Simulation summary

Q: What does r²SCAN give for a-HfO2 with a CaSc metal gate (remark: a learned potential made the glass; this method failed a lab check: effective work function on HfO₂)?
A: The EWF is 3.315 eV.

Q: What does r²SCAN give for Sc3Nb on amorphous HfO2 (remark: a learned potential made the glass; this method failed a lab check: effective work function on HfO₂)?
A: The EWF is 3.342 eV.

Task: estimate the r²SCAN result for crystalline CuMo on amorphous HfSiO4 with 2 O/nm² between them (remark: a learned potential made the glass; this method failed its lab check).
Answer: EWF 4.658 eV

Task: estimate the r²SCAN result for a-SiO2 with a La3Hf metal gate (remark: a learned potential made the glass).
Answer: EWF 3.174 eV and workfunction of the detached gate metal 2.699 eV

Task: estimate the r²SCAN result for a-HfO2 with an InW metal gate (remark: a learned potential made the glass; this method failed a lab check: effective work function on HfO₂).
Answer: EWF 3.996 eV

Task: estimate the r²SCAN result for Sn3Pt on amorphous HfSiO4 (remark: a learned potential made the glass; this method failed a lab check: effective work function on HfO₂).
Answer: EWF 4.599 eV

Task: estimate the r²SCAN result for a-Al2O3 with a crystalline V metal gate, interfacial oxygen 4.5 nm⁻² (remark: a learned potential made the glass; this method failed its lab check).
Answer: EWF 4.137 eV

Task: estimate the r²SCAN result for a-Al2O3 with a crystalline TiC metal gate, interfacial oxygen 2 nm⁻² (remark: a learned potential made the glass; this method failed its lab check).
Answer: EWF 3.562 eV

Q: What does r²SCAN give for a-Al2O3 with a largely disordered AgLa metal gate, interfacial oxygen 2 nm⁻² (remark: a learned potential made the glass; this method failed its lab check)?
A: The EWF is 2.956 eV.

Task: estimate the r²SCAN result for a-Al2O3 with a BaW metal gate (remark: a learned potential made the glass; this method failed a lab check: effective work function on HfO₂).
Answer: EWF 3.326 eV

Task: estimate the r²SCAN result for a-ZrO2 with an Ir3Ti metal gate (remark: a learned potential made the glass; this method failed a lab check: effective work function on HfO₂).
Answer: EWF 4.617 eV

Q: What does r²SCAN give for largely disordered Ca on amorphous HfO2 with 2 O/nm² between them (remark: a learned potential made the glass; this method failed its lab check)?
A: The EWF is 3.243 eV.

Q: What does r²SCAN give for Nb3Al on amorphous HfO2 (remark: a learned potential made the glass; this method failed a lab check: effective work function on HfO₂)?
A: The EWF is 3.699 eV.

Q: What does r²SCAN give for a-HfSiO4 with a Be metal gate (remark: a learned potential made the glass; this method failed a lab check: effective work function on HfO₂)?
A: The EWF is 3.925 eV.

Q: What does r²SCAN give for a-Al2O3 with a largely disordered PbZn metal gate, interfacial oxygen 4.5 nm⁻² (remark: a learned potential made the glass; this method failed its lab check)?
A: The EWF is 4.638 eV.

Task: estimate the r²SCAN result for a-ZrO2 with a NbSn metal gate (remark: a learned potential made the glass; this method failed a lab check: effective work function on HfO₂).
Answer: EWF 4.258 eV

Task: estimate the r²SCAN result for a-ZrO2 with a WSi3 metal gate (remark: a learned potential made the glass; this method failed a lab check: effective work function on HfO₂).
Answer: EWF 3.937 eV

Task: estimate the r²SCAN result for a-ZrO2 with a crystalline Be metal gate (remark: a learned potential made the glass; this method failed its lab check).
Answer: EWF 4.141 eV

Q: What does r²SCAN give for a-ZrO2 with a largely disordered Ni3Hf metal gate, interfacial oxygen 2 nm⁻² (remark: a learned potential made the glass; this method failed its lab check)?
A: The EWF is 3.801 eV.

Task: estimate the r²SCAN result for a-HfO2 with a largely disordered MgRu metal gate, interfacial oxygen 7 nm⁻² (remark: a learned potential made the glass; this method failed its lab check).
Answer: EWF 3.887 eV

Task: estimate the r²SCAN result for Sn3La on amorphous ZrO2 (remark: a learned potential made the glass; this method failed a lab check: effective work function on HfO₂).
Answer: EWF 3.704 eV

Task: estimate the r²SCAN result for a-HfO2 with a largely disordered Cr3Tl metal gate, interfacial oxygen 7 nm⁻² (remark: a learned potential made the glass; this method failed its lab check).
Answer: EWF 4.413 eV

Q: What does r²SCAN give for a-ZrO2 with a Fe3Cr metal gate (remark: a learned potential made the glass; this method failed a lab check: effective work function on HfO₂)?
A: The EWF is 4.158 eV.

Q: What does r²SCAN give for a-Al2O3 with a largely disordered AlZr metal gate, interfacial oxygen 7 nm⁻² (remark: a learned potential made the glass; this method failed its lab check)?
A: The EWF is 3.685 eV.

Task: estimate the r²SCAN result for a-Al2O3 with a Pb3Ta metal gate (remark: a learned potential made the glass; this method failed a lab check: effective work function on HfO₂).
Answer: EWF 4.193 eV

Task: estimate the r²SCAN result for largely disordered AlHf on amorphous HfO2 with 2 O/nm² between them (remark: a learned potential made the glass; this method failed its lab check).
Answer: EWF 3.746 eV

Q: What does r²SCAN give for a-HfO2 with a largely disordered Ni3Tl metal gate, interfacial oxygen 2 nm⁻² (remark: a learned potential made the glass; this method failed its lab check)?
A: The EWF is 4.773 eV.

Q: What does r²SCAN give for a-SiO2 with a Cr3Y metal gate (remark: a learned potential made the glass)?
A: The EWF is 3.295 eV, the workfunction of the detached gate metal is 2.859 eV and the work of adhesion Wad for rigid separation is 2.956 J m⁻².

Task: estimate the r²SCAN result for a-HfO2 with an Al3Y metal gate (remark: a learned potential made the glass; this method failed a lab check: effective work function on HfO₂).
Answer: EWF 3.404 eV

Task: estimate the r²SCAN result for crystalline Ti3HfN4 on amorphous ZrO2 with 7 O/nm² between them (remark: a learned potential made the glass; this method failed its lab check).
Answer: EWF 5.082 eV

Q: What does r²SCAN give for a-HfO2 with a crystalline Ti3ZrN4 metal gate (remark: a learned potential made the glass; this method failed its lab check)?
A: The EWF is 3.629 eV.

Task: estimate the r²SCAN result for a-SiO2 with a Zn3Y metal gate (remark: a learned potential made the glass).
Answer: EWF 3.570 eV and workfunction of the detached gate metal 3.127 eV